Crystal; Symmetry; System; Method; Result
monoclinic ordered In₀.₅Al₀.₅GaS₃; #8; -1.5% uniaxial strain along [010]; PET-OMat-S (machine-learned potential); "strain energy 1.574 meV atom⁻¹; uniaxial stress (tension positive) -1.603 GPa"
tetragonal ordered Hf₀.₅Zr₀.₅S₂; #123; -; DFT-PBE; "ρ_calc 5.440 g cm⁻³; mean nearest-neighbor separation 2.696 Å; a 4.412 Å; cell length c 6.240 Å; average of the 4 shortest interatomic distances from the S site 2.702 Å"
orthorhombic TaW₅; #65; at 3 GPa; DFT-PBEsol; volume per atom 15.8 Å³ per atom
hexagonal SiO₂; #180; +1.2% shear strain between [0001] and [11-20]; DFT-PBEsol; "strain energy 0.011 meV atom⁻¹; shear stress 0.104 GPa"
tetragonal NaLaTi₂S₆; #123; -; MACE-MPA-0 (machine-learned potential); ΔHf -1.37 eV per atom
AlB5N6; P-62m; +4.5% biaxial strain in the (0001) plane; GFN1-xTB (tight binding); "strain energy 98.80 meV atom⁻¹; mean biaxial stress (tension positive) 31.11 GPa"
HfTiS2Se2; -; sheet, +1% uniaxial strain along a shortest lattice vector; PW91; ionization energy 5.66 eV
monoclinic CoIr₃Si₄; #6; -; DFT-PBE; "ρ_calc 11.31 g cm⁻³; mean nearest-neighbor separation 2.372 Å; a 5.521 Å; lattice parameter b 3.157 Å; cell length c 6.302 Å; conventional-cell β 90.42 degrees"